First-principles data

## P63/mmc Mg(10-10) on P-3m1 Ni2In3(10-10), fit 3
r2SCAN+rVV10 results
separation work: 2.08 J/m²
d_min (film–substrate): 2.54 Å
work function difference (film minus the substrate): -0.689 eV